First-principles data

Co2Sb3 (R-3c); PET-OMat-S (machine-learned potential); shear modulus (Hill average): 42.83 GPa; Young's modulus (Hill average): 111.9 GPa; elastic constant C11: 148.4 GPa; elastic constant C12: 77.25 GPa; elastic constant C13: 72.86 GPa; elastic constant C33: 129.0 GPa
S2Se2Sr5Te (Immm, #71); PET-OMat-S (machine-learned potential); shear modulus (Hill average): 26.55 GPa; Young's modulus (Hill average): 65.34 GPa; Poisson's ratio (Hill average): 0.231; longitudinal speed of sound in a polycrystal: 4.259 km/s; transverse speed of sound in a polycrystal: 2.520 km/s; elastic Debye temperature: 263.7 K
CuFeBr2I2 (P1); MACE-MPA-0 (machine-learned potential); shear modulus (Hill average): 4.44 GPa; Young's modulus (Hill average): 10.66 GPa; Poisson's ratio (Hill average): 0.200; longitudinal speed of sound in a polycrystal: 1.725 km/s; transverse speed of sound in a polycrystal: 1.056 km/s; elastic Debye temperature: 104.1 K
PbIr2S6 (lead iridium sulfide) (P-31m, #162); SevenNet-l3i5 (machine-learned potential); shear modulus (Hill average): 10.67 GPa; Young's modulus (Hill average): 30.01 GPa; elastic constant C11: 100.7 GPa; elastic constant C12: 86.59 GPa; elastic constant C13: 41.88 GPa; elastic constant C33: 42.17 GPa
Cr4RuIr4 intermetallic (Imm2, #44); MACE-MPA-0 (machine-learned potential); shear modulus (Hill average): 149.8 GPa; Young's modulus (Hill average): 372.3 GPa; Poisson's ratio (Hill average): 0.243; longitudinal speed of sound in a polycrystal: 5.448 km/s; transverse speed of sound in a polycrystal: 3.175 km/s; elastic Debye temperature: 441.6 K
AsLa2Mg2Sb2 (I4/mmm, #139); MACE-MPA-0 (machine-learned potential); shear modulus (Hill average): 27.92 GPa; Young's modulus (Hill average): 71.03 GPa; elastic constant C11: 108.8 GPa; elastic constant C12: 31.75 GPa; elastic constant C13: 19.23 GPa; elastic constant C33: 109.8 GPa
Pb3SnSe4 (lead tin selenide) (Cmmm, #65); DFT-PBEsol; shear modulus (Hill average): 30.16 GPa; Young's modulus (Hill average): 76.35 GPa; Poisson's ratio (Hill average): 0.266; longitudinal speed of sound in a polycrystal: 3.467 km/s; transverse speed of sound in a polycrystal: 1.958 km/s; elastic Debye temperature: 213.9 K
Ga2GeO6Zn (R3, #146); SevenNet-l3i5+D3(BJ) (machine-learned potential); shear modulus (Hill average): 74.38 GPa; Young's modulus (Hill average): 198.1 GPa; elastic constant C11: 336.8 GPa; elastic constant C12: 168.1 GPa; elastic constant C13: 113.7 GPa; elastic constant C33: 307.8 GPa
MnFeIr2Co2In2 (I222); SevenNet-0 (machine-learned potential); shear modulus (Hill average): 21.94 GPa; Young's modulus (Hill average): 63.26 GPa; highest zone-centre vibration of the computed cell: 228.0 cm⁻¹; energy relative to the P-4m2 order with 100% unlike pairs: 13.91 meV/atom; Poisson's ratio (Hill average): 0.442; longitudinal speed of sound in a polycrystal: 4.186 km/s
CoLaPtScZn4 (Amm2, #38); PET-OMat-S (machine-learned potential); shear modulus (Hill average): 24.10 GPa; Young's modulus (Hill average): 65.84 GPa; Poisson's ratio (Hill average): 0.366; longitudinal speed of sound in a polycrystal: 3.788 km/s; transverse speed of sound in a polycrystal: 1.743 km/s; elastic Debye temperature: 221.9 K
MoWCr10 (P-1); PET-OMat-S (machine-learned potential); shear modulus (Hill average): 111.4 GPa; Young's modulus (Hill average): 285.6 GPa; Poisson's ratio (Hill average): 0.282; longitudinal speed of sound in a polycrystal: 6.409 km/s; transverse speed of sound in a polycrystal: 3.530 km/s; elastic Debye temperature: 506.3 K
Co2Al2Pb intermetallic (P-3m1, #164); PET-OMat-S (machine-learned potential); shear modulus (Hill average): 53.78 GPa; Young's modulus (Hill average): 140.4 GPa; elastic constant C11: 190.8 GPa; elastic constant C12: 101.2 GPa; elastic constant C13: 68.75 GPa; elastic constant C33: 224.0 GPa